HSE06 hybrid DFT predicts that the (001) surface of ZrTa5Mo6 (space group Immm) (6.8 Å film) has a N(E) within ~0.2 eV of EF of 0.798 states/eV per atom.